Formula & Symmetry & System & Method & Remark & Result & measured \\
\hline
NaTiO2 & R3m, No. 160 & substitutional cobalt on the titanium site (Co(Ti)), 1/7 substitution & LDA & doubtful: the run may have ended in a false, metastable or unconverged electronic or spin state & density of states within about 0.4 eV of the Fermi energy 0.600 states/eV per atom; cell spin magnetic moment 0.000 μB; maximum atom-resolved spin moment 0.000 μB & - \\
cinnabar mercury(II) telluride & - & (10-10) surface, film thickness 17.8 Å & HSE06@PBE & - & electron affinity 4.05 eV & HgTe (F-43m): electron affinity = 5.5 eV \\
ordered PtSe0.25S1.75 & - & neutral selenium on the sulfur site (Se(S)) (site 3 of 3) in a sheet, 36 atoms per supercell & PBEsol & doubtful & E_vac − E_VBM 6.40 eV & - \\
rhombohedral lithium metaniobate & R3c, No. 161 & (11-20) surface, film thickness 5.1 Å & PBEsol & - & surface energy σ 0.94 J m-2 & - \\
ZnAl4HfN6 & Cm & - & MACE-MPA-0 (machine-learned potential) & - & formation energy from the elements -1.27 eV per atom & - \\
Cs2TiCl4Br2 & Imm2, No. 44 & (110) surface, film thickness 12.0 Å & PBE & doubtful: it includes the strain energy of another functional's geometry & surface energy σ 0.05 J m-2 & - \\
ordered SrZr0.5Ti0.5O3 & I4/m, No. 87 & (100) surface, film thickness 8.4 Å & SevenNet-l3i5 (machine-learned potential) & - & surface energy σ 0.97 J m-2 & - \\
carborundum & P6_3mc, No. 186 & neutral copper at an interstitial site (Cu(i)), +3.6% biaxial (0001) strain, 32-atom supercell, Si-rich conditions & PET-OMAD-S (machine-learned potential) & - & defect formation enthalpy ΔHf 3.82 eV & - \\
Ta3Nb2VN6 & P321, No. 150 & - & r2SCAN & - & density of states within about 0.4 eV of the Fermi energy 0.148 states/eV per atom & - \\
TiSiC2 & P3m1, No. 156 & substitutional tantalum on the titanium site (Ta(Ti)) (site 2 of 3), 1/9 substitution & PBE & - & substitution energy E_sub 0.77 eV & - \\
NaLaHf2O6 & I-42m, No. 121 & - & r2SCAN & - & calculated band gap 4.55 eV & - \\
gamma-indium(II) selenide & - & freestanding sheet, N = 3 layers & HSE06@PBE & - & calculated Eg^dir 1.369 eV & bulk InSe (rhombohedral, R3m): smallest direct gap = 1.35 eV \\